Simulation summary

Task: estimate the DFT (r2SCAN) result for SnTlBr₃ in R3c (remark: doubtful: it relaxed to a cell whose proportions differ from the given one's by over 8%).
Answer: formation energy per atom -1.00 eV per atom

Q: What does SevenNet-l3i5 (machine-learned potential) give for Ti5TaAl2C4 in P3m1?
A: The min. optical phonon freq. at Γ (imag. as negative) is 49.30 cm^-1.

Task: estimate the BLYP+U result for Gd2BiO2 in I4/mmm (-1% biaxial strain in the (001) plane).
Answer: magnetic moment 2.80 μB per atom

Task: estimate the HISS result for NdKSe₂ in R-3m.
Answer: largest atomic spin magnetic moment 2.997 Bohr magnetons

Task: estimate the DFT (r2SCAN) result for Cu₂FeCa₃O₆ in C2/m (remark: without LO-TO splitting).
Answer: highest optical phonon frequency at Γ 606 cm^-1

Task: estimate the PET-MAD-S 1.6 (machine-learned potential) result for NaLiGeF₆ in P312.
Answer: bulk modulus K 39 GPa

Task: estimate the hybrid DFT (HSE06) result for Ba₂Sb in Fm-3m.
Answer: min. optical phonon freq. at Γ (imag. as negative) 78.49 cm^-1

Task: estimate the DFT-PBEsol result for Zr₂S in P6₃/mmc.
Answer: (ρλ)_c 21.15 10⁻¹⁶ Ω m²